Computed values

When cyclo[CH2CH2CH2CH2CH2CH2]* → cyclo[CH2CH2CH2CH2CH2CH]* + H* on Ru(0001) is calculated with harmonic transition-state theory on rev-vdW-DF2 (remark: this method missed its lab check on barriers), the log10 of the rate constant of the forward reaction in s⁻¹ at 200 °C is 6.7, the log10 of the rate constant of the forward reaction in s⁻¹ at 300 °C is 7.8, the log10 of the rate constant of the forward reaction in s⁻¹ at 400 °C is 8.5, the log10 of the site-normalized backward rate constant in s⁻¹ at unit coverages, 300 °C is 6.4 and the log₁₀ of the surface reaction probability per collision from the gas phase at 300 °C is -1.3.
When the (CH3)3CNH2 + O → (CH3)3CNH + OH reaction with all species adsorbed on Mo(110) is calculated with harmonic transition-state theory on rev-vdW-DF2 (remark: this method missed its lab check on barriers; a lower minimum lies just before the saddle), the log10 of the forward reaction rate per site in s⁻¹ at unit coverages and 200 °C is 3.8, the log10 of the forward reaction rate per site in s⁻¹ at unit coverages and 300 °C is 5.3 and the log10 of the forward reaction rate per site in s⁻¹ at unit coverages and 400 °C is 6.4.
We ran harmonic transition-state theory on r²SCAN+rVV10//rev-vdW-DF2 on CHNH* → CNH* + H* on Rh(111) (remark: the same calculation in rev-vdW-DF2 missed its lab check on barriers; the slab's lower magnetic state isn't used) and found that its log10 of the rate constant of the forward reaction in s⁻¹ at 200 °C is 6.7, its log10 of the rate constant of the forward reaction in s⁻¹ at 300 °C is 8.0, its log10 of the rate constant of the forward reaction in s⁻¹ at 400 °C is 8.8 and its log10 of the site-normalized backward rate constant in s⁻¹ at unit coverages, 300 °C is 5.2.